{"compound": "elementary step N2O* → NO* + N* on the Ru(0001) surface precovered by 3.1 Me-amd nm⁻²", "system": "1.59 nm² cell, Me-amd: N,N'-dimethylacetamidinate", "method": "harmonic transition-state theory on RPBE//rev-vdW-DF2", "remark": "the reactant is unbound in this method, so this means little", "log10 of the forward rate constant in s⁻¹ (200 °C)": 13.0, "log10 of the forward rate constant in s⁻¹ (300 °C)": 13.1, "log10 of the forward rate constant in s⁻¹ (400 °C)": 13.1}
{"compound": "the reaction HCOOH* → HCOO* + H* on Rh(111) precovered with 1.3 (Cp) per nm²", "system": "1.57 nm² cell", "method": "harmonic transition-state theory on r2SCAN+rVV10//rev-vdW-DF2", "remark": "the same calculation in rev-vdW-DF2 missed its lab check on clean surfaces' barriers; the slab's lower magnetic state isn't used", "log10 of the forward rate constant in s⁻¹ (200 °C)": 11.9, "log10 of the forward rate constant in s⁻¹ (300 °C)": 12.0, "log10 of the forward rate constant in s⁻¹ (400 °C)": 12.2, "log10 of the backward rate constant in s⁻¹ (300 °C, per site at unit coverages)": 3.5}
{"compound": "the reaction HCHO* → HCO* + H* on Ir(111) precovered with 2.9 CH2CHCH2 per nm²", "system": "1.03 nm² cell", "method": "harmonic transition-state theory on optB88-vdW//rev-vdW-DF2", "remark": "the same calculation in rev-vdW-DF2 missed its lab check on clean surfaces' barriers; the saddle is mainly another motion than the bond's breaking", "log10 of the forward rate constant in s⁻¹ (200 °C)": 11.4, "log10 of the forward rate constant in s⁻¹ (300 °C)": 11.6, "log10 of the forward rate constant in s⁻¹ (400 °C)": 11.7, "log10 of the backward rate constant in s⁻¹ (300 °C, per site at unit coverages)": 5.6}
{"compound": "SiBr2N(CH3)2(ads) → N(CH3)2(ads) + SiBr2(ads) on C54-TiSi2(131), Si/Ti-terminated, Miller indices referred to axes a < b < c", "method": "harmonic transition-state theory on RPBE//rev-vdW-DF2", "remark": "a bond is so stretched that an adsorbate may be little more than its pieces; only an estimate, as no saddle converged; a reactant or product has no intact minimum; further bonds break past the saddle", "log10 of the forward rate constant in s⁻¹ (200 °C)": 5.0, "log10 of the forward rate constant in s⁻¹ (300 °C)": 6.3, "log10 of the forward rate constant in s⁻¹ (400 °C)": 7.3}
{"compound": "MoI4* dissociation to MoI3* + I* on H/Mo(110) with 10.7 H atoms/nm²", "system": "slab area 1.12 × 10⁻¹⁴ cm² per cell", "method": "harmonic transition-state theory on RPBE//rev-vdW-DF2", "remark": "it may split as it lands; the barrier may be too high, as the path starts above the reactants' lowest state; may be too fast, as any rise to the separated fragments isn't counted", "log10 of the forward rate constant in s⁻¹ (200 °C)": 5.2, "log10 of the forward rate constant in s⁻¹ (300 °C)": 6.4, "log10 of the forward rate constant in s⁻¹ (400 °C)": 7.3}
{"compound": "CH3NC(CH2)N* → CH3NC(CH)N* + H* on θ-CuAl2(101) (Al/Cu-terminated)", "method": "harmonic transition-state theory on r2SCAN+rVV10//rev-vdW-DF2", "remark": "the same calculation in rev-vdW-DF2 missed its lab check on barriers", "log10 of the forward rate constant in s⁻¹ (200 °C)": 4.4, "log10 of the forward rate constant in s⁻¹ (300 °C)": 6.0, "log10 of the forward rate constant in s⁻¹ (400 °C)": 7.1, "log10 of the backward rate constant in s⁻¹ (300 °C, per site at unit coverages)": 2.6}
{"compound": "cleavage of hydrogen from surface-bound CHCHNH, with CHCHN and H both staying adsorbed, on Ni2Al3(10-11) terminated by aluminum", "method": "harmonic transition-state theory on optB88-vdW//rev-vdW-DF2", "remark": "the same calculation in rev-vdW-DF2 missed its lab check on barriers", "log10 of the forward rate constant in s⁻¹ (200 °C)": -2.9, "log10 of the forward rate constant in s⁻¹ (300 °C)": -0.1, "log10 of the forward rate constant in s⁻¹ (400 °C)": 1.9, "log10 of the backward rate constant in s⁻¹ (300 °C, per site at unit coverages)": -1.3}
{"compound": "the reaction SiH3N(CH3)2* → SiH2N(CH3)2* + H* on Si-terminated CoSi2(111) precovered with 2.7 Me-amd per nm²", "system": "1.49 nm² cell, Me-amd: N,N'-dimethylacetamidinate", "method": "harmonic transition-state theory on RPBE//rev-vdW-DF2", "remark": "an adsorbed state may be short-lived; the layer has a lower arrangement that the search missed; may be too fast, as any rise to the separated fragments isn't counted; the reactant is unbound in this method, so this means little", "log10 of the forward rate constant in s⁻¹ (200 °C)": -1.9, "log10 of the forward rate constant in s⁻¹ (300 °C)": 0.4, "log10 of the forward rate constant in s⁻¹ (400 °C)": 2.1}